Computed values

PBEsol gives Ca<sub>3</sub>Pt<sub>2</sub>AuAs<sub>3</sub> (#187) a majority-minus-minority spin polarisation of the current of 0.0 % and a plasma frequency anisotropy (ω<sub>p</sub>,max − ω<sub>p</sub>,min) of 3.99 eV.
r2SCAN predicts that monoclinic V<sub>6</sub>C<sub>5</sub> (#12) has a majority-minus-minority spin polarisation of the current of 0.0 %, a smallest unscreened plasma frequency for any polarisation direction of 2.91 eV, an intraband plasma frequency maximised over crystal directions of 3.50 eV, a resistivity–MFP product of 13.5 10⁻¹⁶ Ω m², a resistivity times electron mean free path along the axis where the product is smallest of 11.1 10⁻¹⁶ Ω m² and a resistivity scaling figure of merit ρ<sub>0</sub> × λ (worst axis) of 15.6 10⁻¹⁶ Ω m².